According to transition-state theory on optB88-vdW//r2SCAN+rVV10 (no better than guessing on published processes), the initial uptake of dichlorobis(cyclopentadienyl)hafnium after the inhibitor (dimethylamino)trimethylsilane (100 Pa; a layer with a one-molecule gap in each cell wherever it stays) on bare W(110) versus amorphous SiO2 with 4.1 OH per nm² (precursor at 10 Pa) (remark: r2SCAN+rVV10 missed its lab check on sticking probabilities; first steps on ideal surfaces, not a film's selectivity; one patch of a glass that a learned potential made; the reference surface relaxed to a lower form; the slab has a lower form; this approach missed its lab check on selectivity; uptake on SiO2 may be too high; uptake on W(110) may be too high) has a log10 of the relative uptake rate on W(110) versus SiO2 at 150 °C of 11.3.